Calculated properties

compound; space group; method; highest zone-centre vibration of the computed cell [cm⁻¹]
monoclinic K2Ba2GaBO6; Cm, monoclinic; PBEsol; 1200